Simulation summary

crystal	space group	functional	result
CaTeF₆	Fm3̄m	DFT-r2SCAN	mean Bader basin volume V_Bader of Ca 12.1 Å³; mean Bader basin volume V_Bader of Te 13.1 Å³; mean Bader basin volume V_Bader of F 18.0 Å³
AgPaSbN	P4/nmm	DFT-r2SCAN	mean Bader basin volume V_Bader of Pa 18.8 Å³; mean Bader basin volume V_Bader of Ag 19.1 Å³; mean Bader basin volume V_Bader of Sb 28.5 Å³; mean Bader basin volume V_Bader of N 11.9 Å³
AlPd₆Mg	P4/mmm	DFT-r2SCAN	mean Bader basin volume V_Bader of Mg 5.3 Å³; mean Bader basin volume V_Bader of Pd 17.7 Å³; mean Bader basin volume V_Bader of Al 7.2 Å³
Mn2PdS4	Fd-3m	DFT-r2SCAN	mean Bader basin volume V_Bader of Mn 9.6 Å³; mean Bader basin volume V_Bader of Pd 19.7 Å³; mean Bader basin volume V_Bader of S 21.3 Å³
SnSr₂GeTe₄	P2/m	r2SCAN+rVV10	mean Bader basin volume V_Bader of Sr 20.6 Å³; mean Bader basin volume V_Bader of Sn 25.3 Å³; mean Bader basin volume V_Bader of Ge 21.6 Å³; mean Bader basin volume V_Bader of Te 44.7 Å³
CuPdBa₂P₂	P6̄m2	DFT-r2SCAN	mean Bader basin volume V_Bader of Ba 26.0 Å³; mean Bader basin volume V_Bader of Pd 22.4 Å³; mean Bader basin volume V_Bader of Cu 17.5 Å³; mean Bader basin volume V_Bader of P 25.8 Å³
V₂Ba₂O₇	C2/m	DFT-r2SCAN	mean Bader basin volume V_Bader of Ba 26.5 Å³; mean Bader basin volume V_Bader of V 7.8 Å³; mean Bader basin volume V_Bader of O 18.9 Å³
MgNiCuIn	F-43m	DFT-r2SCAN	mean Bader basin volume V_Bader of Mg 5.5 Å³; mean Bader basin volume V_Bader of Ni 17.8 Å³; mean Bader basin volume V_Bader of Cu 16.9 Å³; mean Bader basin volume V_Bader of In 19.5 Å³
TaInMg₂N₄	I4̄2m	DFT-r2SCAN	mean Bader basin volume V_Bader of Mg 5.3 Å³; mean Bader basin volume V_Bader of In 15.6 Å³; mean Bader basin volume V_Bader of Ta 12.0 Å³; mean Bader basin volume V_Bader of N 17.9 Å³
Zr₃GeN₂	P6₃/mmc	DFT-r2SCAN	mean Bader basin volume V_Bader of Zr 13.1 Å³; mean Bader basin volume V_Bader of Ge 22.9 Å³; mean Bader basin volume V_Bader of N 12.4 Å³
Au₆RbCs₃S₅	P31m	r2SCAN+rVV10	mean Bader basin volume V_Bader of Cs 35.9 Å³; mean Bader basin volume V_Bader of Rb 30.7 Å³; mean Bader basin volume V_Bader of Au 30.5 Å³; mean Bader basin volume V_Bader of S 28.7 Å³
marcasite-type CuSe₂	-	DFT-r2SCAN	mean Bader basin volume V_Bader of Cu 12.1 Å³; mean Bader basin volume V_Bader of Se 23.3 Å³
Sn₂CuCa	Cmcm	DFT-r2SCAN	mean Bader basin volume V_Bader of Ca 15.6 Å³; mean Bader basin volume V_Bader of Cu 18.6 Å³; mean Bader basin volume V_Bader of Sn 30.9 Å³
wurtz-stannite SnCdLi₂S₄	-	DFT-r2SCAN	mean Bader basin volume V_Bader of Li 3.7 Å³; mean Bader basin volume V_Bader of Cd 20.5 Å³; mean Bader basin volume V_Bader of Sn 18.4 Å³; mean Bader basin volume V_Bader of S 34.1 Å³
PrCd2	P6/mmm	DFT-r2SCAN	mean Bader basin volume V_Bader of Pr 23.9 Å³; mean Bader basin volume V_Bader of Cd 27.2 Å³
Ti6MoRh5	Cmmm	DFT-r2SCAN	mean Bader basin volume V_Bader of Ti 9.6 Å³; mean Bader basin volume V_Bader of Mo 19.2 Å³; mean Bader basin volume V_Bader of Rh 20.2 Å³
PrSbTe	P4/nmm	r2SCAN+rVV10	mean Bader basin volume V_Bader of Pr 21.2 Å³; mean Bader basin volume V_Bader of Sb 31.4 Å³; mean Bader basin volume V_Bader of Te 38.1 Å³
Zn₂Ru₅B₄	Pbam	DFT-r2SCAN	mean Bader basin volume V_Bader of Ru 14.1 Å³; mean Bader basin volume V_Bader of Zn 10.4 Å³; mean Bader basin volume V_Bader of B 7.2 Å³
FeSnF4	P21/c	r2SCAN+U	mean Bader basin volume V_Bader of Fe 10.2 Å³; mean Bader basin volume V_Bader of Sn 18.7 Å³; mean Bader basin volume V_Bader of F 13.8 Å³
NiFe₂MgC	P4/mmm	DFT-r2SCAN	mean Bader basin volume V_Bader of Mg 5.4 Å³; mean Bader basin volume V_Bader of Fe 14.0 Å³; mean Bader basin volume V_Bader of Ni 14.5 Å³; mean Bader basin volume V_Bader of C 9.4 Å³
AuIBr	P1̄	r2SCAN+rVV10	mean Bader basin volume V_Bader of Au 23.5 Å³; mean Bader basin volume V_Bader of I 37.6 Å³; mean Bader basin volume V_Bader of Br 33.2 Å³
Ba2AgZn6Ga	C2/m	DFT-r2SCAN	mean Bader basin volume V_Bader of Ba 29.4 Å³; mean Bader basin volume V_Bader of Ag 27.2 Å³; mean Bader basin volume V_Bader of Zn 19.8 Å³; mean Bader basin volume V_Bader of Ga 25.4 Å³
double perovskite CeNaCs₂Cl₆	-	r2SCAN+U	mean Bader basin volume V_Bader of Cs 41.2 Å³; mean Bader basin volume V_Bader of Na 8.8 Å³; mean Bader basin volume V_Bader of Ce 19.5 Å³; mean Bader basin volume V_Bader of Cl 36.1 Å³
PtPdRh	P3m1	DFT-r2SCAN	mean Bader basin volume V_Bader of Rh 14.1 Å³; mean Bader basin volume V_Bader of Pd 14.3 Å³; mean Bader basin volume V_Bader of Pt 15.8 Å³